## Ba$_{2}$GeIn$_{3}$ [R$\bar{3}$m, rhombohedral]
r2SCAN results
elastic constant C33: 61.88 GPa
elastic constant C44: 26.97 GPa
Poisson's ratio (Hill average): 0.231
longitudinal speed of sound in a polycrystal: 3.366 km/s
transverse speed of sound in a polycrystal: 1.990 km/s
elastic Debye temperature: 212.4 K

## CdSe$_{7}$Y$_{4}$ [Cm, monoclinic]
PBEsol results
bulk modulus: 68 GPa

## Ag$_{2}$Cu$_{3}$In [P$\bar{6}$2m, hexagonal]
PBEsol results
resistivity times mean free path, ρλ (in the basal plane): 10.79 10⁻¹⁶ Ω m²
resistivity times mean free path, ρλ (along c): 7.423 10⁻¹⁶ Ω m²
Poisson's ratio (Hill average): 0.371
longitudinal speed of sound in a polycrystal: 4.227 km/s
transverse speed of sound in a polycrystal: 1.912 km/s
elastic Debye temperature: 261.4 K

## MgVGe [P4/nmm]
WC results
density of states within about 0.2 eV of the Fermi level: 0.548 states/eV per atom

## Ba$_{2}$Bi$_{2}$O$_{5}$ [Ima2, orthorhombic]
MACE-MPA-0 (machine-learned potential) results
formation energy: -1.98 eV per atom

## Al$_{2}$N$_{3}$Sc [P3m1, trigonal], under an applied pressure of 12 GPa
PBEsol results
lowest optical phonon at the zone centre (negative if imaginary): 101.3 cm⁻¹

## GaInSTe$_{2}$ [Cc, monoclinic]
r2SCAN results
mean distance from In to its nearest neighbour: 2.426 Å

## AlHfNiPd [F$\bar{4}$3m, cubic]
SevenNet-l3i5 (machine-learned potential) results
elastic constant C11: 148.2 GPa
elastic constant C12: 144.2 GPa
elastic constant C44: -49.12 GPa

## MgPbSe$_{2}$ [P$\bar{3}$m1, trigonal]
SCAN results
volume: 25.0 Å³ per atom

## SrMg5P4 [P-3m1]
rMS-RPBEl results
volume: 21.9 Å³ per atom

## calcium scandium oxide [Fd$\bar{3}$m, cubic]
PBEsol results
static dielectric constant: 17.7

## Ga$_{2}$InN$_{3}$ [Imm2, orthorhombic]
HSE06 results
calculated smallest direct gap: 1.896 eV